| Compound | Case | Method | Remark | Shortest bond length Ir-Ir [Å] | Longest bond length Ir-Ir [Å] | Bond length Ir-C (to the adsorbate) [Å] |
|---|---|---|---|---|---|---|
| p(2×2)-O/Ir(111) (0.25 ML, fcc hollow) | surface Ir atom (bonded to 9 Ir, and to C of the adsorbate; 1.1 Å below the adsorbate-free surface's top heavy atom) beside reacted ZnEt2 (split into C2H5Zn (on Ir) and C2H5 (on Ir)), areal coverage of 0.98 per square nanometer | r²SCAN+rVV10 | other products may be lower | 2.71 | 2.80 | 2.13 |